Formula	Method	Energy change in the hop [eV]	Migration barrier [eV]
P jump via Si(0)-Si(3+)-CH2 (CH2 replacing O, Si(110)/SiO2 interface, model A, entry #19, r(Si-Si) = 2.37 Å, θ(Si-O-Si) = 139°) at strain ε = +4.4%	PET-MAD (a learned potential)	0.759	1.62
Si²⁺–B_O–Si⁴⁺ jump of N across site 26 (∠Si–O–Si = 153°) in model B of the Si(001)/SiO2 interface at a strain of +4.0%	PET-MAD (a learned potential)	-0.344	2.17
B hopping along O-Si⁴⁺-NH(for O) at a thick rough Si(001)/SiO2 interface, model C (around 25: Si-O-Si 136° and 142°) with charge +1	PET-MAD (a learned potential)	-1.13	1.72
aluminum atom moving along the Se–Si⁴⁺–O linkage, with selenium in place of one oxygen atom, at the interface between Si(001) and SiO2 (around site 27 of model B, Si–O–Si bond angles of 153° and 144°)	PET-MAD (a learned potential)	1.41	2.64
S hopping along S(for O)-Si⁴⁺-S(for O) in amorphous SiO2, model A (around 144: Si-O-Si 174° and 131°)	PET-MAD (a learned potential)	-1.68	0.0097
boron migrating through the Si⁰-Si³⁺-O linkage (entry 1, Si-Si distance 2.34 Å, Si-O-Si bond angle 115°) in model E of the SiO2/Si(110) interface with total charge +1	PET-MAD (a learned potential)	0.361	0.923
B hopping along Si²⁺-N(for O)-C(for Si⁴⁺) at a Si(001)/SiO2 interface, model A (across 21: Si-O-Si 148°)	PET-MAD (a learned potential)	-0.664	1.80
O hopping along O-Si⁴⁺-O at a Si(001)/SiO2 interface, model B (around 30: Si-O-Si 153° and 157°) with charge +1	PET-MAD (a learned potential)	0.276	0.791
Si⁰–Si²⁺–O diffusion pathway for antimony at the interface between (110) silicon and SiO2 (model A, entry 15: Si–Si = 2.33 Å, Si–O–Si = 139°) subjected to -1.2% strain	PET-MAD (a learned potential)	1.19	2.16
Ga hopping along Ge(for Si³⁺)-O-Si⁴⁺ at a Si(110)/SiO2 interface, model A (across 1: Si-O-Si 125°) at -1.2% strain with charge +1	HSE	1.10	1.62
Si hopping along Si⁴⁺-O-Si⁴⁺ in amorphous SiO2, model B (across 27: Si-O-Si 137°)	PET-MAD (a learned potential)	-0.0494	0.841
Rb hopping along NH(for O)-Si⁴⁺-O in amorphous SiO2, model A (around 116: Si-O-Si 154° and 141°)	r2SCAN (CP2K, on a learned potential's structure)	0.723	2.91
N hopping along Ge(for Si²⁺)-B(for O)-Si⁴⁺ at a Si(001)/SiO2 interface, model B (across 26: Si-O-Si 153°) at +7.0% strain	PET-MAD (a learned potential)	-0.803	1.88
oxygen diffusion via Si⁰–Si²⁺–CH2, with CH2 on one O site, in SiO2/Si(001) interface model A (entry 12: d(Si–Si) = 2.33 Å, ∠Si–O–Si = 138°)	HSE06 (CP2K, on a learned potential's structure)	1.52	3.23
C jump along the O-Si⁴⁺-O unit at site 8, with Si-O-Si angles of 129° and 153°, in model A of the Si(110)/SiO2 interface strained by +5.2%	PET-MAD (a learned potential)	-0.710	1.63
Ge migration along Si¹⁺–O–C (C substituting for Si²⁺) at the Si(110)/SiO2 interface (model A, crossing 10, Si–O–Si angle 139°) under +4.2% strain	HSE	-1.21	1.81